Computed values

[HSE06 hybrid DFT] 4H-silicon carbide [P63mc], vanadium-for-silicon substitution next to a fluorine-for-carbon substitution, 4H polytype, charge 0, spin 1, on the hexagonal site of Si and the quasi-cubic site of C, about Cs symmetry, nucleus: V with 1 F at 1.95 Å and 3 C at 1.99 to 2.01 Å, part of the defect and with the most spin: integrated spin magnetization in the atom's Voronoi volume = 1.868 electrons, local s-channel spin population (PAW-sphere projection) = 0.018 electrons, PAW-sphere p spin population of the atom = 0.006 electrons, d-orbital spin population in the atom's PAW sphere = 1.800 electrons
[r²SCAN on HSE06 geometries] monoclinic HfO2 [P21/c], In on Hf's site next to N on O's site, charge +3, spin 1/2, on the O site with 3 Hf at a mean 2.08 Å, about C1 symmetry, nucleus: Hf with 6 O at 2.06 to 2.16 Å and 1 N at 2.43 Å, 2.43 Å from the atom with the most spin: integrated spin magnetization in the atom's Voronoi volume = -0.005 electrons
[DD-PBE0 on HSE06 geometries] monoclinic zirconium dioxide [P21/c], N_O-F_O pair, charge -1, spin 1/2, on the O site with 4 Zr at a mean 2.21 Å and the O site with 3 Zr at a mean 2.09 Å, about C1 symmetry, nucleus: Zr with 6 O at 2.10 to 2.30 Å and 1 F at 2.18 Å, with the most spin: integrated spin magnetization in the atom's Voronoi volume = 0.309 electrons
[r²SCAN on HSE06 geometries] silicon-I, F_i-Se_Si pair, charge 0, spin 1/2, about Cs symmetry, nucleus: Si with 3 Si at 2.34 to 2.35 Å and 1 Se at 2.42 Å, with the most spin, mean of 2 alike (remark: probably depends on the cell's size; sensitive to the k-mesh): integrated spin magnetization in the atom's Voronoi volume = 0.065 electrons
[HSE06 hybrid DFT] HZO [Pc], Ti_Hf-Sc_Hf pair, polar orthorhombic phase, Hf and Zr in alternate (001) planes, charge 0, spin 1/2, about C1 symmetry, nucleus: Zr with 7 O at 2.02 to 2.29 Å, 2.28 Å from the atom with the most spin (remark: a lower, rearranged state exists): integrated spin magnetization in the atom's Voronoi volume = -0.008 electrons, local s-channel spin population (PAW-sphere projection) = -0.002 electrons, d-orbital spin population in the atom's PAW sphere = -0.006 electrons
[HSE06 hybrid DFT] rutile tin dioxide, Mn_Sn, charge -1, spin 2, about C2h symmetry, nucleus: Sn with 6 O at 2.00 to 2.08 Å, 3.71 Å from the atom with the most spin, mean of 2 alike: integrated spin magnetization in the atom's Voronoi volume = 0.003 electrons, local s-channel spin population (PAW-sphere projection) = 0.002 electrons, PAW-sphere p spin population of the atom = 0.002 electrons, d-orbital spin population in the atom's PAW sphere = 0.001 electrons
[HSE06 hybrid DFT] zinc-blende SiGe, vanadium interstitial, an ordered alloy, charge +1, spin 2, about Td symmetry, nucleus: V with 4 Si at 2.51 Å and 6 Ge at 2.80 to 2.82 Å, part of the defect and with the most spin (remark: the ground state is unsure; a mean over unlike nuclei or directions): integrated spin magnetization in the atom's Voronoi volume = 2.936 electrons, local s-channel spin population (PAW-sphere projection) = 0.024 electrons, PAW-sphere p spin population of the atom = 0.025 electrons, d-orbital spin population in the atom's PAW sphere = 2.653 electrons